Simulation summary

Compound, Space group, System, Functional, Average electron effective mass [mₑ]
Pb3Sb2O8, C2/m, -3% biaxial strain in the (001) plane, r²SCAN+rVV10, 0.46
tetragonal CHN, I4mm, at 2 GPa, r²SCAN+D3(BJ), 1.33